Relaxed structures from a DFT study of the reaction Br* + H* → HBr(g) (recombinative desorption) at the two atoms of the upper terrace's last dimer (Si-Br and Ge-H) on otherwise H-covered Si(001)-2×1 with rebonded SB steps

They can include metastable forms and reference structures, such as a clean host or a free molecule. Learned potentials proposed many of the starting structures, and made any amorphous part.

A slab (BrGeH91Si203), relaxed in r2SCAN+rVV10 with the first 128 atoms held:
296
Lattice="15.3748 0 0 0 30.7495 0 0 0 25" pbc="T T F"
H 1.922 0.789 6
H 5.766 0.789 6
H 9.609 0.789 6
H 13.453 0.789 6
H 1.922 3.055 6
H 5.766 3.055 6
H 9.609 3.055 6
H 13.453 3.055 6
H 1.922 4.633 6
H 5.766 4.633 6
H 9.609 4.633 6
H 13.453 4.633 6
H 1.922 6.899 6
H 5.766 6.899 6
H 9.609 6.899 6
H 13.453 6.899 6
H 1.922 8.476 6
H 5.766 8.476 6
H 9.609 8.476 6
H 13.453 8.476 6
H 1.922 10.742 6
H 5.766 10.742 6
H 9.609 10.742 6
H 13.453 10.742 6
H 1.922 12.32 6
H 5.766 12.32 6
H 9.609 12.32 6
H 13.453 12.32 6
H 1.922 14.586 6
H 5.766 14.586 6
H 9.609 14.586 6
H 13.453 14.586 6
H 1.922 16.164 6
H 5.766 16.164 6
H 9.609 16.164 6
H 13.453 16.164 6
H 1.922 18.43 6
H 5.766 18.43 6
H 9.609 18.43 6
H 13.453 18.43 6
H 1.922 20.007 6
H 5.766 20.007 6
H 9.609 20.007 6
H 13.453 20.007 6
H 1.922 22.273 6
H 5.766 22.273 6
H 9.609 22.273 6
H 13.453 22.273 6
H 1.922 23.851 6
H 5.766 23.851 6
H 9.609 23.851 6
H 13.453 23.851 6
H 1.922 26.117 6
H 5.766 26.117 6
H 9.609 26.117 6
H 13.453 26.117 6
H 1.922 27.695 6
H 5.766 27.695 6
H 9.609 27.695 6
H 13.453 27.695 6
H 1.922 29.961 6
H 5.766 29.961 6
H 9.609 29.961 6
H 13.453 29.961 6
Si 1.922 1.922 6.968
Si 5.766 1.922 6.968
Si 9.609 1.922 6.968
Si 13.453 1.922 6.968
Si 1.922 5.766 6.968
Si 5.766 5.766 6.968
Si 9.609 5.766 6.968
Si 13.453 5.766 6.968
Si 1.922 9.609 6.968
Si 5.766 9.609 6.968
Si 9.609 9.609 6.968
Si 13.453 9.609 6.968
Si 1.922 13.453 6.968
Si 5.766 13.453 6.968
Si 9.609 13.453 6.968
Si 13.453 13.453 6.968
Si 1.922 17.297 6.968
Si 5.766 17.297 6.968
Si 9.609 17.297 6.968
Si 13.453 17.297 6.968
Si 1.922 21.14 6.968
Si 5.766 21.14 6.968
Si 9.609 21.14 6.968
Si 13.453 21.14 6.968
Si 1.922 24.984 6.968
Si 5.766 24.984 6.968
Si 9.609 24.984 6.968
Si 13.453 24.984 6.968
Si 1.922 28.828 6.968
Si 5.766 28.828 6.968
Si 9.609 28.828 6.968
Si 13.453 28.828 6.968
Si 0 1.922 8.327
Si 3.844 1.922 8.327
Si 7.687 1.922 8.327
Si 11.531 1.922 8.327
Si 0 5.766 8.327
Si 3.844 5.766 8.327
Si 7.687 5.766 8.327
Si 11.531 5.766 8.327
Si 0 9.609 8.327
Si 3.844 9.609 8.327
Si 7.687 9.609 8.327
Si 11.531 9.609 8.327
Si 0 13.453 8.327
Si 3.844 13.453 8.327
Si 7.687 13.453 8.327
Si 11.531 13.453 8.327
Si 0 17.297 8.327
Si 3.844 17.297 8.327
Si 7.687 17.297 8.327
Si 11.531 17.297 8.327
Si 0 21.14 8.327
Si 3.844 21.14 8.327
Si 7.687 21.14 8.327
Si 11.531 21.14 8.327
Si 0 24.984 8.327
Si 3.844 24.984 8.327
Si 7.687 24.984 8.327
Si 11.531 24.984 8.327
Si 0 28.828 8.327
Si 3.844 28.828 8.327
Si 7.687 28.828 8.327
Si 11.531 28.828 8.327
Si 0 3.844 9.63
Si 3.844 3.844 9.63
Si 7.688 3.844 9.63
Si 11.531 3.843 9.63
Si 3.861 11.526 9.615
Si 7.666 11.526 9.616
Si 11.548 11.527 9.618
Si 15.355 11.526 9.615
Si 3.863 26.911 9.616
Si 7.667 26.911 9.615
Si 11.551 26.911 9.616
Si 15.355 26.911 9.616
Si 3.868 15.38 9.668
Si 7.665 15.38 9.671
Si 11.558 15.38 9.669
Si 15.35 15.38 9.67
Si 3.875 19.219 9.709
Si 7.654 19.219 9.71
Si 11.565 19.219 9.71
Si 15.343 19.219 9.71
Si 3.868 23.057 9.669
Si 7.662 23.057 9.668
Si 11.556 23.057 9.669
Si 15.35 23.057 9.669
Si -0.001 7.717 9.793
Si 3.845 7.718 9.794
Si 7.685 7.717 9.793
Si 11.534 7.717 9.794
Si 3.846 30.719 9.794
Si 7.685 30.719 9.794
Si 11.533 30.719 9.794
Si 15.373 30.719 9.794
Si 1.922 3.843 10.944
Si 5.766 3.843 10.944
Si 9.609 3.843 10.944
Si 13.453 3.843 10.944
Si 1.921 11.497 10.869
Si 9.605 11.499 10.873
Si 1.922 26.94 10.869
Si 9.609 26.94 10.869
Si 5.763 11.578 10.956
Si 13.453 11.577 10.957
Si 1.922 15.381 10.954
Si 9.615 15.38 10.955
Si 1.922 19.218 11.007
Si 9.61 19.22 11.005
Si 1.922 23.056 10.953
Si 9.609 23.057 10.952
Si 5.765 26.857 10.957
Si 13.453 26.857 10.958
Si 5.766 15.428 11.072
Si 13.452 15.427 11.077
Si 5.765 23.009 11.073
Si 13.453 23.01 11.073
Si 1.922 7.757 11.234
Si 5.765 7.776 11.244
Si 9.609 7.755 11.232
Si 13.455 7.774 11.243
Si 5.763 19.221 11.171
Si 13.454 19.221 11.173
Si 1.922 30.679 11.234
Si 5.765 30.659 11.245
Si 9.609 30.679 11.234
Si 13.453 30.659 11.245
Si 1.923 13.393 12.162
Si 9.614 13.396 12.171
Si 1.922 25.043 12.161
Si 9.609 25.044 12.16
Si 5.758 13.469 12.334
Si 13.456 13.466 12.339
Si 1.924 17.269 12.305
Si 9.617 17.27 12.304
Si 1.922 21.168 12.304
Si 9.609 21.169 12.304
Si 5.765 24.967 12.338
Si 13.453 24.967 12.338
Si 1.922 2.009 12.428
Si 5.766 2.003 12.426
Si 9.609 2.009 12.428
Si 13.453 2.003 12.426
Si 1.922 5.677 12.428
Si 5.765 5.683 12.426
Si 9.609 5.677 12.428
Si 13.453 5.682 12.426
Si 1.923 9.848 12.525
Si 9.61 9.843 12.523
Si 1.922 28.588 12.525
Si 9.609 28.589 12.525
Si 5.762 9.877 12.557
Si 13.457 9.873 12.556
Si 5.759 17.276 12.55
Si 13.459 17.277 12.556
Si 5.765 21.165 12.556
Si 13.453 21.166 12.557
Si 5.765 28.558 12.559
Si 13.453 28.558 12.559
Si -0.001 2.638 13.641
Si 3.845 2.638 13.641
Si 7.686 2.638 13.641
Si 11.533 2.638 13.641
Si -0.001 5.049 13.641
Si 3.845 5.049 13.641
Si 7.686 5.049 13.641
Si 11.533 5.049 13.641
Si 0.065 13.132 13.569
Si 3.78 13.133 13.571
Si 7.739 13.118 13.561
Si 11.478 13.108 13.567
Si 0.062 25.303 13.567
Si 3.781 25.304 13.567
Si 7.749 25.304 13.566
Si 11.468 25.306 13.566
Si 0.025 10.633 13.736
Si 3.82 10.634 13.737
Si 7.71 10.623 13.734
Si 11.512 10.617 13.735
Si 0.024 27.802 13.736
Si 3.82 27.802 13.736
Si 7.711 27.802 13.736
Si 11.507 27.804 13.735
Si 0.119 17.181 13.806
Si 3.729 17.18 13.808
Si 7.798 17.194 13.79
Si 11.424 17.21 13.804
Si 0.116 21.257 13.805
Si 3.728 21.256 13.804
Si 7.802 21.257 13.804
Si 11.415 21.266 13.803
Si 0.714 15.067 14.902
Si 3.135 15.067 14.907
Si 8.362 15.067 14.875
Ge 10.829 15.068 14.94
Si 0.712 23.37 14.901
Si 3.132 23.37 14.901
Si 8.398 23.371 14.901
Si 10.818 23.376 14.901
H 0 2.112 15.039
H 3.845 2.112 15.039
H 7.686 2.112 15.039
H 11.532 2.111 15.039
H -0.001 5.575 15.039
H 3.845 5.575 15.039
H 7.687 5.575 15.039
H 11.532 5.575 15.038
Si 0.716 19.219 14.982
Si 3.131 19.219 14.983
Si 8.401 19.221 14.984
Si 10.816 19.235 14.985
H 0.039 10.14 15.145
H 3.805 10.141 15.146
H 7.724 10.141 15.146
H 11.495 10.124 15.143
H 0.039 28.294 15.146
H 3.804 28.294 15.146
H 7.727 28.294 15.146
H 11.491 28.295 15.145
H 0.226 15.067 16.313
H 3.618 15.066 16.319
H 0.227 23.37 16.314
H 3.617 23.37 16.314
H 7.913 23.371 16.313
H 11.304 23.373 16.313
H 11.284 15.071 16.409
H 0.222 19.219 16.391
H 3.625 19.22 16.392
H 7.9 19.212 16.391
H 11.311 19.232 16.394
Br 7.547 15.099 16.978
